Calculated properties

Calculations on Cd substituting for Cu (site 1 of 2) in Cu2NiSnO4 (space group P2/m) (1 in 8) with WC (remark: doubtful: the moment doesn't fit the electron count, so bands are partly filled on this k-mesh) yield a M_tot per cell of 7.78 μB and a largest atomic spin magnetic moment of 1.514 μB.

Calculations on the neutral Ti vacancy (V(Ti)) in anatase titanium dioxide (space group I4_1/amd) (30-atom cell) with PBEsol yield a M_tot per cell of 4 μB and a largest atomic spin magnetic moment of 0.478 μB.

Calculations on a neutral Ti-on-Hf antisite defect (Ti(Hf)) in trigonal V2TiHf2Se10 (space group P-3m1) (45-atom cell) with HISS yield a M_tot per cell of 8.521 μB and a largest atomic spin magnetic moment of 1.923 μB.

With r²SCAN+D3(BJ), we obtain for O-site S (S(O)) in cubic Sn4Cu3CaO12 (space group Im-3) (1 in 24) a M_tot per cell of 6 μB and a largest atomic spin magnetic moment of 0.681 μB.